Calculated properties

## MgSiO3 (#12), (001)-oriented surface, 5.6 Å film
PBE+D3(BJ) results
electron affinity: 3.9 eV

## WHfO4 (#65), (010)-oriented surface, 6.9 Å film
DFT (PBEsol) results
γ_surf: 1.0 J/m^2

## Bi5Pt4P3 (#146)
DFT (PBEsol) results
ΔHf: -0.3 eV/atom

## SrBaS2O6 (#6)
HSE06 hybrid DFT results
theoretical max. energy gap near EF: 5.944 eV
theoretical energy of the lowest unoccupied state relative to the highest occupied state: 5.944 eV

## Re3VZrHf (#186)
DFT-LDA results
electronic density of states near the Fermi level (within about 0.4 eV): 0.817 states/eV per atom

## orthorhombic NiGe (#62), (100)-oriented surface, 8.0 Å film
r2SCAN meta-GGA results
remark: doubtful: it includes the strain energy of another functional's geometry
γ_surf: 1.9 J/m^2

## Co7Hf4Ge6 (#229)
AM05 results
electronic density of states near the Fermi level (within about 0.4 eV): 0.454 states/eV per atom

## Zr2TiS6, two-dimensional (2D) nanosheet
DFT (PBEsol) results
theoretical bandgap: 0.5 eV